Calculated properties

ordered MnAs₀.₇₅P₀.₂₅ (Pmm2) / r2SCAN meta-GGA / average partial charge on manganese by Bader partitioning 0.90 e / average partial charge on arsenic by Bader partitioning -0.85 e / average partial charge on phosphorus by Bader partitioning -1.03 e
Pu₂O₂S (P3̄m1) / r2SCAN meta-GGA / conduction-band effective mass 3.90 m_0
AuMgTlSe₂ (P2/c) / r²SCAN+rVV10 shifted to the HSE06 gap / long-wavelength limit of the optical refractive index n∞ 2.70 / high-frequency dielectric constant 7.29 / refractive index at a wavelength of 589 nm 3.00 / Δn(λ → ∞) 0.227 / double refraction for 589 nm light 0.256 / E_onset (direct absorption, α = 1/μm) 2.24 eV
GaInRh₂Sc₄ (R3̄m) / r2SCAN meta-GGA / atomic volume 19 Å³/atom